Computed values

Calculations on Hg₂S₃SeSi in No. 1 with DFT-r2SCAN yield a calculated energy band gap of 1.40 eV.
With rMS-RPBEl, we obtain for BiNaTe₂Zr₂ in No. 166 (pressurized to 1.5 GPa) a volume per atom of 27.6 Å3/atom.
With DFT-r2SCAN, we obtain for CaO₂Sr in No. 141 (remark: without LO-TO splitting) a highest-frequency Γ mode without LO–TO splitting of 359 cm^-1.
With r2SCAN+D3(BJ), we obtain for PtS₃TeZr in No. 156 (+1% biaxial strain parallel to (0001)) a strain perpendicular to the (0001) plane of -0.924 %.
Calculations on Pb₂SeSn₂Te₃ in No. 160 with DFT-HSE06 yield a calculated lowest direct bandgap of 0.668 eV.
With PET-OMAD-S (machine-learned potential), we obtain for Li2AlO2F in P-3m1 a volume per atom of 8.0 Å3/atom.
With DFT-r2SCAN, we obtain for In₂Ti₃W in No. 123 an E_form of -0.22 eV per atom.
With PET-OMAD-S (machine-learned potential), we obtain for MoTaTi₂W₂ in No. 38 an E_form of -0.05 eV per atom.
Calculations on Al₄As₃P in No. 25 (under uniaxial strain of -3% in the [001] direction) with DFT (LDA) yield a strain energy E_s of 4.545 meV/atom and a uniaxial stress (tension positive) of -2.121 GPa.
Calculations on D03 LaMg₃ with HSEsol yield a calculated energy band gap of 0.00 eV. Experimentally, it has a band gap of 0 eV (a metal, no gap).
Calculations on Ba3BN3 in P4/mmm with PET-MAD-S 1.6 (machine-learned potential) (remark: doubtful: the cell is unstable against strain in DFT) yield a single-crystal elastic constant C11 of 98.60 GPa, a single-crystal elastic constant C12 of 31.17 GPa, a single-crystal elastic constant C13 of 35.67 GPa, a single-crystal elastic constant C33 of 125.7 GPa and a single-crystal elastic constant C44 of -4.02 GPa.
With DFT-r2SCAN, we obtain for MgTe₃Zn₂ in No. 164 an E_form of -0.45 eV per atom.